Q³ α-cristobalite SiO₂(101) surface (4.9 SiOH nm⁻²), band of the torsion of OH bonded to Si (one mode per cell) at the reacting site after the step O-HfCl3* + iPrOH → O-HfCl2(OiPr)* + HCl (earlier: HfCl4 binds at O-H and loses Cl as HCl), 1.6 nm² cell | DFT-PBEsol (remark: not checked against measurements; another conformer than in r2SCAN+rVV10; the product may have lower forms; rough, from few k-points) | infrared intensity (per cell, summed over both in-plane directions) 69 km/mol
otherwise H-covered Si(110), band of the rock of GeH3 bonded to Si (mixed with the motion of the slab's own bonds; 4 modes per cell) at the reacting site after the step Ge2H6(g) → GeH3* + GeH3* (at two top atoms that face each other across a trough (bare Si and bare Si)), 1.3 nm² cell | r2SCAN+rVV10 (remark: not checked against measurements; the product may have lower forms; less sure, as it couples to atoms that were held) | infrared intensity (per cell, field normal to the surface) 1.6 km/mol